Within TASK, an orthorhombic Ge1 Ni3(1 0 0) slab in Pmmn (8.1 Å film) is found to have a work function of 4.62 eV. The (100) surface of Sr2Sb in I4/mmm (12.4 Å film) was studied in GGA-PBEsol, where its work function equals 2.62 eV. Within WC, a tetragonal Ag3 Cu1(1 1 0) slab in P4/mmm (4.0 Å film) is found to have a work function of 4.44 eV. A neutral vacancy on the silver sublattice (VAg) in a sheet of Ag1 Br1 Cl1 (36-atom cell) was studied in HSEsol (remark: doubtful: the run may have ended in a false, metastable or unconverged electronic or spin state), where its work function equals 6.99 eV.